- amorphous SiO₂ with 4.1 OH/nm², band of the torsion of OH bonded to Si (one mode per cell) at the reacting site before the step O-H* + Hf(NEtMe)4 → O-Hf(NEtMe)3* + HNEtMe, supercell cross-section 1.5 nm²: DFT-PBEsol (remark: not checked against measurements; one small patch, and a learned potential made the glass; less sure, as it couples to atoms that were held; rough, from few k-points) IR band intensity per simulation cell (sum over both field directions parallel to the surface) 6.9 km/mol
- H/Si(110) (H-capped everywhere but the reacting site), band of the antisymmetric Si-H stretch of SiH3 bonded to Si (one mode per cell) at the reacting site after the step SiH3Cl(g) → SiH3* + Cl* (at two bonded surface atoms (bare Si and bare Si)), supercell cross-section 1.3 nm²: r2SCAN+rVV10 (remark: not checked against measurements; this method's intensities are noisy on Si and Ge, and weak ones by twofold or more; the product may have lower forms) per-cell infrared absorption intensity for light polarized normal to the surface 5.3 km/mol